{"compound": "AgCd2GaS4", "space_group": "Pmn21", "system": "Cd vacancy", "method": "r2SCAN with HSE06 band edges", "remark": "further charges may be stable", "(−1/−2) defect level above the top of the valence band [eV]": 1.04, "(−1/−2) defect level below the bottom of the conduction band [eV]": 1.18}
{"compound": "NbRh(101) surface", "space_group": "Pmma", "system": "top layer Rh, then Nb", "method": "r²SCAN", "workfunction [eV]": 4.39}
{"compound": "MgZn7O8", "space_group": "Cm", "system": "(001) surface, ending in Zn2O2 over MgZnO2, from the bulk band edges", "method": "r²SCAN", "E_vac − E_VBM [eV]": 6.32}
{"compound": "zinc-blende indium monophosphide", "system": "diffusion of interstitial Cl, q = -1", "method": "r²SCAN", "remark": "not checked against measurements", "Em (3D) [eV]": 0.90}